Simulation summary

Q: What does PBEsol give for polar orthorhombic (Pca21) HfO2 with Y on 3.12% of the cation sites and H on 1.56% of the anion sites (stress-free, one quasi-random Hf31YO63H cell, uniform polarization reversal through the tetragonal structure) (remark: not checked against measurements)?
A: The switching barrier is 73.6 meV per formula unit, the energy of the reversed state relative to the start, with the dopants left in place is 6.5 meV per formula unit and the spontaneous polarization (half the charge switched along c) is 52.4 μC/cm².

Q: What does r²SCAN+rVV10 give for polar Pca2₁ Hf$_{0.5}$Zr$_{0.5}$O$_2$ with cation-site fractions of 3.12% Zn and 3.12% W (zero stress, single Hf$_{15}$Zr$_{15}$ZnWO$_{64}$ SQS, lowest-energy unconstrained switching path found, 32 f.u. reversed) (remark: not checked against measurements)?
A: The switching barrier is 38.3 meV per formula unit.

Task: estimate the HSE06 on r²SCAN+rVV10 geometries result for polar Pca2₁ Hf$_{0.5}$Zr$_{0.5}$O$_2$ with cation-site fractions of 3.12% La and 3.12% P (stress-free, one Hf$_{15}$Zr$_{15}$LaPO$_{64}$ SQS, homogeneous ferroelectric reversal along the tetragonal-mediated path) (remark: not checked against measurements).
Answer: switching barrier 28.9 meV per formula unit

Task: estimate the r2SCAN result for polar Pca2₁ HfO$_2$ with cation-site fractions of 6.25% Sc and 6.25% V (zero stress, single Hf$_{28}$Sc$_2$V$_2$O$_{64}$ SQS, lowest-energy unconstrained switching path found, 32 f.u. reversed) (remark: not checked against measurements).
Answer: switching barrier 23.9 meV per formula unit

Task: estimate the HSE06 on r²SCAN+rVV10 geometries result for wurtzite-structure GaN with 33.3% of its cation sites occupied by Lu ((0001)-oriented film at +1% epitaxial strain, biaxial, one Ga$_{32}$Lu$_{16}$N$_{48}$ special quasirandom structure, uniform switching through the hexagonal layered (h-BN-type) phase) (remark: not checked against measurements).
Answer: switching barrier 312.5 meV per formula unit

Task: estimate the LDA result for wz-AlN:Mg,Hf with 8.33% Mg and 8.33% Hf as percentages of all cation sites ((0001)-oriented film at +2% biaxial strain, single Al$_{40}$Mg$_4$Hf$_4$N$_{48}$ special quasirandom structure, lowest unconstrained polarization-switching path found for 48 formula units) (remark: not checked against measurements).
Answer: switching barrier 70.4 meV per formula unit